Calculated properties

With r²SCAN, we obtain for a neutral Se interstitial in MgScSe2 in P-3m1 (36-atom cell) a largest host-atom relaxation distance of 1.679 Å.
With r²SCAN, we obtain for a neutral W interstitial in HfW2C2 in R-3m (35-atom cell) a largest host-atom relaxation distance of 0.386 Å.
Calculations on the neutral C interstitial in IrCu3 in P63/mmc (24-site supercell) with r²SCAN yield a largest host-atom relaxation distance of 0.153 Å.
Calculations on a neutral H interstitial in In5As3Sb2 in C2/m (30-atom cell) with r²SCAN yield a largest host-atom relaxation distance of 0.420 Å.
With r²SCAN, we obtain for a neutral F interstitial in Si3C2Ge in P-4m2 (48-atom cell) (remark: doubtful: the cell, or its vacuum, may be too small for this result) a largest host-atom relaxation distance of 1.589 Å.
With r²SCAN, we obtain for a neutral vacant P site (site 1 of 4) in Al3NP2 in P3m1 (48-site supercell) (remark: doubtful: a reported test of magnetic order or of stability may not show what is said of it) a largest host-atom relaxation distance of 1.471 Å.
With r²SCAN, we obtain for a neutral Al self-interstitial in ordered Ag3In0.25Al0.75 in P4/mmm (32-site supercell) a largest host-atom relaxation distance of 0.923 Å.
With r²SCAN, we obtain for a neutral B interstitial in SrAuZn3 in I4mm (25-atom cell) a largest host-atom relaxation distance of 0.652 Å.
Calculations on a neutral Li interstitial in SrPbTi2O6 in P-1 (40-atom cell) with r²SCAN yield a largest host-atom relaxation distance of 0.384 Å.
With r²SCAN, we obtain for the neutral H interstitial in Sr6AgIn in C2/m (32-site supercell) a largest host-atom relaxation distance of 0.195 Å.
With r²SCAN, we obtain for a neutral Ga self-interstitial in TiNbGaC in P63mc (32-site supercell) a largest host-atom relaxation distance of 0.863 Å.
Calculations on a neutral Li self-interstitial in Li2BaMnV2O8 in P-3 (42-site supercell) with HSE yield a largest host-atom relaxation distance of 0.301 Å.
With r²SCAN, we obtain for a neutral N self-interstitial in Sc2ZrGaN in P4/mmm (40-site supercell) a largest host-atom relaxation distance of 0.192 Å.
Calculations on a neutral O self-interstitial in CuPbAsO4 in P-1 (28-site supercell) with r²SCAN yield a largest host-atom relaxation distance of 0.719 Å.
With r2SCAN+D3(BJ), we obtain for the neutral F interstitial in V2Te9 in C2/c (44-site supercell) (remark: doubtful) a largest host-atom relaxation distance of 1.416 Å.
Calculations on a neutral C self-interstitial in CeC3O6H3 in R3m (26-site supercell) with GGA-PBEsol yield a largest host-atom relaxation distance of 1.492 Å.